1. gas-phase reaction Ir(hfac)(CO)2 → Ir(CO)2 + hfac, hfac: hexafluoroacetylacetonate: a collision-limit estimate on PBE0-D3(BJ) with Lindemann falloff (remark: not checked against measurements; spin-orbit coupling is treated only roughly) log10 of the upper limit to the rate constant in s⁻¹ at 300 °C in 100 Pa of N2 -20.1
2. the gas-phase reaction NiCp2 → NiCp + Cp: a collision-limit estimate on r2SCAN-D4//PBE0-D3(BJ) with Lindemann falloff (remark: not checked against measurements) log10 of the upper limit to the rate constant in s⁻¹ at 300 °C in 100 Pa of N2 -13.5
3. gas-phase reaction Al(N(CH3)2)(C2H5)2 → Al(C2H5)2 + N(CH3)2: a collision-limit estimate on ωB97M-V//PBE0-D3(BJ) with Lindemann falloff (remark: not checked against measurements) log10 of the upper limit to the rate constant in s⁻¹ at 300 °C in 100 Pa of N2 -16.8
4. gas-phase reaction CH3CHCHN(CH3)CH3 → CH3N(CH3)CHCHCH2 + H: a collision-limit estimate on CCSD(T)//PBE0-D3(BJ) with Lindemann falloff (remark: not checked against measurements) log10 of the upper limit to the rate constant in s⁻¹ at 300 °C in 100 Pa of N2 -15.5
5. the gas-phase reaction SiCl3N(C(CH3)(NCH3))(CH3) → SiCl3N(C(CH3)(N))(CH3) + CH3: a collision-limit estimate on ωB97M(2)//PBE0-D3(BJ) with Lindemann falloff (remark: not checked against measurements) log10 of the upper limit to the rate constant in s⁻¹ at 300 °C in 100 Pa of N2 -13.7
6. gas-phase reaction AlH2(iPr-amd) → AlH2(CH3CH(CH3)NC(CH3)NCHCH3) + CH3, iPr-amd: N,N'-diisopropylacetamidinate: a collision-limit estimate on r2SCAN-D4//PBE0-D3(BJ) with Lindemann falloff (remark: not checked against measurements; a structure keeps a stray imaginary mode) log10 of the upper limit to the rate constant in s⁻¹ at 300 °C in 100 Pa of N2 -6.1
7. gas-phase reaction Ru(tmm)(CO)3 → Ru(CO)3 + tmm, tmm: trimethylenemethane: a collision-limit estimate on PBE0-D3(BJ) with Lindemann falloff (remark: not checked against measurements; a species has a lower, rearranged form; the products need a change of spin) log10 of the upper limit to the rate constant in s⁻¹ at 300 °C in 100 Pa of N2 -17.0
8. the gas-phase reaction RuI3 → RuI2 + I: a collision-limit estimate on CCSD(T)//PBE0-D3(BJ) with Lindemann falloff (remark: not checked against measurements; the program warned about an electronic state; spin-orbit coupling is treated only roughly) log10 of the upper limit to the rate constant in s⁻¹ at 300 °C in 100 Pa of N2 -1.4
9. gas-phase reaction NiF2 → NiF + F: a collision-limit estimate on ωB97M-V//PBE0-D3(BJ) with Lindemann falloff (remark: not checked against measurements; the program warned about an electronic state) log10 of the upper limit to the rate constant in s⁻¹ at 300 °C in 100 Pa of N2 -32.6
10. the gas-phase reaction CH2CHCHCCCH2 → CH2CCHCCCH2 + H: a collision-limit estimate on r2SCAN-D4//PBE0-D3(BJ) with Lindemann falloff (remark: not checked against measurements) log10 of the upper limit to the rate constant in s⁻¹ at 300 °C in 100 Pa of N2 -15.8
11. the gas-phase reaction WOBr4 → WOBr3 + Br: a collision-limit estimate on ωB97M(2)//PBE0-D3(BJ) with Lindemann falloff (remark: not checked against measurements) log10 of the upper limit to the rate constant in s⁻¹ at 300 °C in 100 Pa of N2 -2.6
12. gas-phase reaction Sc(Me-amd)Cp2 → Sc(Me-amd)Cp + Cp, Me-amd: N,N'-dimethylacetamidinate: a collision-limit estimate on r2SCAN-D4//PBE0-D3(BJ) with Lindemann falloff (remark: not checked against measurements) log10 of the upper limit to the rate constant in s⁻¹ at 300 °C in 100 Pa of N2 -14.8
13. gas-phase reaction WOF → WF + O: a collision-limit estimate on PBE0-D3(BJ) with Lindemann falloff (remark: not checked against measurements) log10 of the upper limit to the rate constant in s⁻¹ at 300 °C in 100 Pa of N2 -55.5
14. gas-phase reaction TaF5 → TaF4 + F: a collision-limit estimate on r2SCAN-D4//PBE0-D3(BJ) with Lindemann falloff (remark: not checked against measurements) log10 of the upper limit to the rate constant in s⁻¹ at 300 °C in 100 Pa of N2 -35.5
15. gas-phase reaction WOCl → WO + Cl: a collision-limit estimate on CCSD(T)//PBE0-D3(BJ) with Lindemann falloff (remark: not checked against measurements; spin-orbit coupling is treated only roughly; a ground state's spin is unsure) log10 of the upper limit to the rate constant in s⁻¹ at 300 °C in 100 Pa of N2 -28.6
16. the gas-phase reaction AlFI2 → AlFI + I: a collision-limit estimate on ωB97M(2)//PBE0-D3(BJ) with Lindemann falloff (remark: not checked against measurements) log10 of the upper limit to the rate constant in s⁻¹ at 300 °C in 100 Pa of N2 -16.8